crystal & space group & case & measured & method & remark & result \\
\hline
Y$_{2}$Si$_{7}$O$_{2}$ & R$\bar{3}$m, No. 166 & temperature: 300 & - & HSE06 & - & lattice contribution to the thermal conductivity at 300 K, maximum over all directions (Boltzmann transport, HSE06) 23.85 W m-1 K-1; isotropic average of κ$_{l}$ at 300 K in the absence of isotopic disorder (HSE06 Boltzmann transport calculation) 18.68 W m-1 K-1; 4-phonon scattering normalised by total scattering for heat-transporting modes at 300 K (phonon Boltzmann equation, HSE06 hybrid DFT) 4.8 %; cutoff MFP giving half of the total lattice thermal conductivity at 300 K by the BTE with the HSE06 hybrid functional 39.3 nm; lattice contribution to the a-axis thermal conductivity at 300 K (HSE06 + BTE) 23.85 W m-1 K-1; phononic thermal conductivity κ$_{ph}$ parallel to the crystallographic b axis at 300 K from the BTE at the HSE06 level 23.85 W m-1 K-1 \\
LiZn14Pd4AlO20 & P-42m & - & - & r²SCAN & - & mass density 5.97 g/cm³; energy relative to competing phases 36 meV/atom; atomization energy per atom 4.00 eV/atom \\
CaTa$_{2}$O$_{6}$ & P$\bar{3}$, No. 147 & - & - & HSE06, on the structure from r²SCAN, of the electrons alone, at long wavelengths & - & HSE06 birefringence 0.298; n$_{HSE06}$ 1.934 \\
Hf$_{2}$O(120) & Pnnm, No. 58 & - & - & r²SCAN & - & work function 3.8 eV \\
ScPd$_{5}$As(001) & P4/mmm, No. 123 & terminated at a different atomic plane & - & r²SCAN & - & specific surface energy 1.3 J/m2 \\
osarsite (OsAsS) & - & - & - & r²SCAN+rVV10 & - & bulk elastic modulus 176 GPa \\
YTiO$_{3}$ & P$\bar{1}$, No. 2 & double counting: following, bands: r2scan, kelvin: 600, wavelength: 633 & - & r²SCAN+DMFT at 600 K with no U on the anions & - & DMFT reflectance at 633 nm 14 %; DMFT absorption coefficient at 633 nm 3.9 per μm; DMFT absorption onset (α = 5 μm⁻¹) in the insulating state 2.1 eV; solar-weighted absorptance of the 200-nm-thick insulator film from dynamical mean-field theory 48 % \\
La$_{4}$Pt$_{3}$ & R$\bar{3}$c, No. 167 & - & - & r²SCAN, from the optical spectrum & - & Drude plasma frequency 2.05 eV \\
alpha-Bi$_{2}$Ti$_{4}$O$_{11}$ & - & - & optical gap 3.24 eV (monoclinic, powder, UV-Vis diffuse reflectance), density 6.1 g/cm³ (single crystal, pycnometric) & HSE06 & - & calculated E$_{g}$^dir 3.97 eV; calculated energy gap including spin-orbit interaction 3.65 eV; mass density 6.26 g/cm³; energy relative to competing phases -3 meV/atom \\
Fe$_{3}$CoSi$_{4}$ & P2$_{1}$, No. 4 & double counting: fixed, bands: r2scan, kelvin: 600 & - & r²SCAN+DMFT at 600 K with a fixed double counting, paramagnetic, with an assumed rate for phonons & with mostly assumed scattering & dc resistivity ρ at T = 600 K (DMFT) 358 μΩ·cm; paramagnetic DMFT Seebeck coefficient at 600 K -30 μV/K \\
CaAl$_{2}$Se$_{4}$ & Cccm, No. 66 & - & - & HSE06 & - & calculated E$_{g}$^dir 4.06 eV \\
Ag$_{8}$BrCl & P4/nmm, No. 129 & - & - & r²SCAN, for the best-conducting or the mean polarisation & - & E$_{pl}$ of the lowest plasmon mode (best-conducting or average polarization) 2.89 eV \\
DyMgB4(021) & Cmmm, #65 & - & - & r²SCAN & - & work function 3.9 eV \\
CuBe2GaSe4 & I-4 & - & - & r²SCAN+rVV10 & - & total magnetic moment per atom 0.0 μ_B/atom \\
KAu$_{2}$Tl & Pmma, No. 51 & - & - & r²SCAN & - & modulus of elasticity in shear 10 GPa; E-modulus 27 GPa \\
NH4In4IBr4 & P-4 & - & - & r²SCAN+rVV10 & - & formation energy from the elements -0.6 eV/atom \\
InGa$_{2}$AlSb$_{4}$ & I$\bar{4}$2m, No. 121 & - & - & r²SCAN+rVV10 & - & total magnetic moment per atom 0.0 μ_B/atom \\
KZnGa3P4 & R3m & - & - & PBEsol & - & formation energy from the elements -0.4 eV/atom \\
Y$_{5}$Ir$_{2}$Si & I4/mcm, No. 140 & - & - & r²SCAN & - & mass density 7.41 g/cm³; energy relative to competing phases 62 meV/atom; atomization energy per atom 5.69 eV/atom; density of states at the Fermi level 0.88 per eV per atom \\
Ir$_{4}$Sn$_{7}$Ge & P$\bar{4}$3m, No. 215 & - & - & r²SCAN, from the optical spectrum & - & Drude plasma frequency 5.16 eV \\
Ti$_{9}$Ge$_{4}$Si$_{3}$ & I$\bar{4}$2m, No. 121 & - & - & PBEsol & - & bulk elastic modulus 146 GPa \\
Hf$_{5}$N$_{4}$ & P$\bar{3}$m1, No. 164 & - & - & r²SCAN & - & volume per atom 13 Å^3/atom \\
AgMgBe$_{2}$AlTe$_{5}$ & P1, No. 1 & - & - & r²SCAN+rVV10 & - & calculated E$_{g}$^dir 2.52 eV \\
Cd$_{2}$B$_{2}$O$_{5}$ & P$\bar{1}$, No. 2 & wavelength: 248, thickness: 2000, diameter: 80, bias: 5, gap: HSE06, bands: semilocal & - & HSE06, with r²SCAN's spin-orbit correction & - & calculated photodiode band gap 4.32 eV \\